{"formula": "V2Al3As3", "sg": "R32", "xc": "PBE", "near-Fermi-level density of states (DOS, window half-width ≈ 0.4 eV) [states/eV per atom]": 0.613, "spin polarization near the Fermi level [%]": -11.57, "largest single-site spin moment (m_max) [μ_B]": 1.064}
{"formula": "Ti3VCo8Sn4", "sg": "Pm-3m", "xc": "PBEsol", "near-Fermi-level density of states (DOS, window half-width ≈ 0.4 eV) [states/eV per atom]": 0.768, "spin polarization near the Fermi level [%]": -5.15, "largest single-site spin moment (m_max) [μ_B]": 1.027, "mixing energy relative to VCo2Sn and TiCo2Sn in the Fm-3m structure [meV/atom]": -1.907}
{"formula": "Ga2Li3", "sg": "R-3m", "xc": "PW91", "near-Fermi-level density of states (DOS, window half-width ≈ 0.4 eV) [states/eV per atom]": 0.179}
{"formula": "Au2Ga3Ba", "sg": "P-3m1", "xc": "PBE", "near-Fermi-level density of states (DOS, window half-width ≈ 0.4 eV) [states/eV per atom]": 0.450}
{"formula": "WZrCB", "sg": "R3m", "xc": "PBE", "near-Fermi-level density of states (DOS, window half-width ≈ 0.4 eV) [states/eV per atom]": 0.372}
{"formula": "Mo2CSi", "sg": "P-6m2", "xc": "PBE", "near-Fermi-level density of states (DOS, window half-width ≈ 0.4 eV) [states/eV per atom]": 0.479}
{"formula": "GaIn5As6", "sg": "Amm2", "case": "neutral indium monovacancy (next to 6 As and 2 In), 24-atom cell", "xc": "PBEsol", "near-Fermi-level density of states (DOS, window half-width ≈ 0.4 eV) [states/eV per atom]": 0.339}
{"formula": "TaHfC2", "sg": "P4/mmm", "case": "neutral hafnium-on-tantalum antisite defect, 32-atom cell", "xc": "r²SCAN", "near-Fermi-level density of states (DOS, window half-width ≈ 0.4 eV) [states/eV per atom]": 0.203}
{"formula": "Pt5Ba", "sg": "P6/mmm", "xc": "LAK", "remark": "doubtful: the average over energy may be far from the value at the Fermi level itself, and can even change the other way", "near-Fermi-level density of states (DOS, window half-width ≈ 0.4 eV) [states/eV per atom]": 0.700}
{"formula": "Ti2MgO4", "sg": "I41/amd", "case": "neutral titanium monovacancy, 28-atom cell", "xc": "PW91", "near-Fermi-level density of states (DOS, window half-width ≈ 0.4 eV) [states/eV per atom]": 0.483}
{"formula": "Cd3SSe2", "sg": "P-3m1", "xc": "SCAN", "remark": "doubtful", "near-Fermi-level density of states (DOS, window half-width ≈ 0.4 eV) [states/eV per atom]": 0.084}
{"formula": "Al6Cu2Mo2Ta", "sg": "Cm", "case": "neutral tantalum-on-molybdenum antisite defect (next to 8 Al, 3 Cu and 1 Mo), 33-atom cell", "xc": "r²SCAN", "near-Fermi-level density of states (DOS, window half-width ≈ 0.4 eV) [states/eV per atom]": 0.412}
{"formula": "NiPd2PtSi4", "sg": "P4mm", "case": "substitutional antimony on the silicon site (next to 4 Ni, 1 Pd, 1 Pt and 4 Si), under -2.4% of biaxial strain in the (001) plane, 12.5% Sb", "xc": "LDA", "near-Fermi-level density of states (DOS, window half-width ≈ 0.4 eV) [states/eV per atom]": 0.296}
{"formula": "Sc6YN7", "sg": "R-3m", "xc": "TPSS", "near-Fermi-level density of states (DOS, window half-width ≈ 0.4 eV) [states/eV per atom]": 0.037}
{"formula": "VWS4", "sg": "P-6m2", "case": "substitutional arsenic on the sulfur site (next to 3 V), 25% As", "xc": "PBE+D3(BJ)", "near-Fermi-level density of states (DOS, window half-width ≈ 0.4 eV) [states/eV per atom]": 0.429, "spin polarization near the Fermi level [%]": 15.73, "cell spin magnetic moment [μ_B]": 0.366, "largest single-site spin moment (m_max) [μ_B]": 0.360}
{"formula": "Si4C3Ge", "sg": "P-43m", "case": "substitutional boron on the silicon site, 1 in 32", "xc": "r²SCAN+D3(BJ)", "remark": "doubtful", "near-Fermi-level density of states (DOS, window half-width ≈ 0.4 eV) [states/eV per atom]": 0.133}
{"formula": "Bi2O2Te", "sg": "I4/mmm", "xc": "PBEsol", "near-Fermi-level density of states (DOS, window half-width ≈ 0.4 eV) [states/eV per atom]": 0.054}
{"formula": "Hf2TiZrC2N2", "sg": "P4/mmm", "case": "neutral hafnium monovacancy, 32-atom cell", "xc": "PBEsol", "near-Fermi-level density of states (DOS, window half-width ≈ 0.4 eV) [states/eV per atom]": 0.263}
{"formula": "AuCu3Sn4", "sg": "P-3m1", "case": "Ge substituting for Sn (next to 3 Au and 3 Cu), 25% Ge", "xc": "PBE", "near-Fermi-level density of states (DOS, window half-width ≈ 0.4 eV) [states/eV per atom]": 0.332}
{"formula": "GeSi3C3Sn", "sg": "P3m1", "xc": "PBE", "near-Fermi-level density of states (DOS, window half-width ≈ 0.4 eV) [states/eV per atom]": 0.132}
{"formula": "TaHf2C3", "sg": "I4/mmm", "xc": "PBEsol", "near-Fermi-level density of states (DOS, window half-width ≈ 0.4 eV) [states/eV per atom]": 0.212}
{"formula": "TaTiC2", "sg": "R-3m", "case": "neutral titanium monovacancy, 32-atom cell", "xc": "PBEsol", "near-Fermi-level density of states (DOS, window half-width ≈ 0.4 eV) [states/eV per atom]": 0.261}
{"formula": "HfNbS4", "sg": "P-3m1", "case": "Ta substituting for Nb, 1 in 4", "xc": "optB86b-vdW", "near-Fermi-level density of states (DOS, window half-width ≈ 0.4 eV) [states/eV per atom]": 0.339}
{"formula": "Si5Ge2C", "sg": "P-42m", "xc": "r²SCAN+rVV10", "near-Fermi-level density of states (DOS, window half-width ≈ 0.4 eV) [states/eV per atom]": 0.060, "modulus of rigidity (Hill average) [GPa]": 76.96, "Young's modulus E in the Hill approximation [GPa]": 187.0, "mixing energy relative to Si5Ge3 and Si5C3 in the P-43m structure [meV/atom]": 146.5, "ν (Hill average)": 0.215, "empirically estimated Vickers hardness [GPa]": 11.62}
{"formula": "NiCoSi4", "sg": "P4/nmm", "xc": "PBE", "near-Fermi-level density of states (DOS, window half-width ≈ 0.4 eV) [states/eV per atom]": 0.194}
{"formula": "Mo5W3", "sg": "C2/m", "case": "neutral molybdenum-on-tungsten antisite defect (next to 4 Mo and 4 W), 32-atom cell", "xc": "PBE", "near-Fermi-level density of states (DOS, window half-width ≈ 0.4 eV) [states/eV per atom]": 0.578}
{"formula": "Ga3Hf5", "sg": "P63/mcm", "case": "substitutional niobium on the hafnium site (15-fold site), 10% Nb", "xc": "MS2", "near-Fermi-level density of states (DOS, window half-width ≈ 0.4 eV) [states/eV per atom]": 0.651}
{"formula": "ZrC", "sg": "P63/mmc", "case": "B substituting for C, 1 in 16", "xc": "PBEsol", "near-Fermi-level density of states (DOS, window half-width ≈ 0.4 eV) [states/eV per atom]": 0.161}
{"formula": "TaW2ZrSeS7", "sg": "Pm", "xc": "PBE+D3(BJ)", "near-Fermi-level density of states (DOS, window half-width ≈ 0.4 eV) [states/eV per atom]": 0.486, "mixing energy relative to TaW2ZrS8 and TaW2ZrSe8 in the Pmm2 structure [meV/atom]": 4.960}
{"formula": "Al5CoMoTi", "sg": "P4/mmm", "case": "substitutional scandium on the molybdenum site, 1 in 4", "xc": "PBE", "remark": "doubtful", "near-Fermi-level density of states (DOS, window half-width ≈ 0.4 eV) [states/eV per atom]": 0.644, "spin polarization near the Fermi level [%]": 6.41, "cell spin magnetic moment [μ_B]": 1.512, "largest single-site spin moment (m_max) [μ_B]": 1.052}
{"formula": "tetragonal Al3Zr", "case": "substitutional mercury on the aluminum site (site 3 of 3), 16.7% Hg", "xc": "WC", "near-Fermi-level density of states (DOS, window half-width ≈ 0.4 eV) [states/eV per atom]": 0.341}
{"formula": "Al2NiCo", "sg": "P4/mmm", "case": "neutral aluminum monovacancy, 32-atom cell", "xc": "PBE", "near-Fermi-level density of states (DOS, window half-width ≈ 0.4 eV) [states/eV per atom]": 0.529, "spin polarization near the Fermi level [%]": 11.07, "cell spin magnetic moment [μ_B]": 2.554, "largest single-site spin moment (m_max) [μ_B]": 0.323}